{"compound": "Mo4SSeTe6", "space_group": "Pm", "method": "WC", "calculated band gap Eg [eV]": 0.60}
{"compound": "Mg3SeTe2", "space_group": "P3m1", "system": "-0.5% biaxial strain in the (0001) plane", "method": "GW (G0W0@PBE)", "calculated band gap Eg [eV]": 3.08}
{"compound": "Hg2AsI", "space_group": "R-3m", "method": "PBEsol", "calculated band gap Eg [eV]": 0.00}
{"compound": "Ga2AlBN4", "space_group": "Cm", "system": "pressure: 3 GPa", "method": "HSE06", "calculated band gap Eg [eV]": 3.06}